First-principles data

compound, space group, system, theory, total spin magnetic moment of the cell [μB], largest atomic spin magnetic moment [μB]
rhombohedral YInAlGaO6, R3, "Zn_In center, 1 of 4 replaced", AM05+U, 0.998, 0.094